Compound	Functional	Remark	Result
Co(0001) on YOF(0001) (rhombohedral oxyfluoride structure)	r2SCAN+rVV10	this method failed a lab check: a work of adhesion's change between two substrates	ideal work of separation (W_sep) 0.53 J/m^2; adhesion work (no more than twice the surface energy of the metal) 0.53 J/m^2; equilibrium contact angle 143 deg
Fm-3m CaS(100) on Pm-3m ScF3(100)	r2SCAN+rVV10	-	separation work 0.87 J/m^2; minimum interfacial distance 2.22 Å; interface dipole potential -2.08 eV
In0.625Al0.375P/In0.25Al0.75P heterojunction (substrate: GaAs(001))	HSE06 + SOC	-	conduction band discontinuity ΔEc (positive if higher in In0.25Al0.75P) -0.319 eV; valence band discontinuity ΔEv (positive if higher in In0.625Al0.375P) 0.183 eV; computed energy gap of In0.625Al0.375P 2.185 eV; computed energy gap of In0.25Al0.75P 2.049 eV
a-ZrO2 with a crystalline Mo3VC4 metal gate, with 4.5 interfacial O atoms per nm²	r2SCAN	a learned potential made the glass	work function of the metal surface exposed by separating the interface 5.455 eV
Bi2OS2(001)/rhombohedral BaTiO3(11-20) interface	r2SCAN+rVV10	-	separation work 0.58 J/m^2; minimum interfacial distance 2.59 Å; interface dipole potential 0.68 eV
HgI2(001)/Ag2SeO4(001) heterointerface	r2SCAN+rVV10 with HSE06 band edges	-	valence band discontinuity ΔEv (positive if higher in HgI2) 0.07 eV; conduction band discontinuity ΔEc (positive if higher in HgI2) -0.20 eV
Sc3In on 6H-SiC(0001)	r2SCAN with HSE06 band edges	this method failed its lab check	φBn 0.86 eV; φBp 2.05 eV
Ti3Al(10-10)/CuSbS2(001) interface	r2SCAN+rVV10	this method failed a lab check: work of separation	separation work 3.40 J/m^2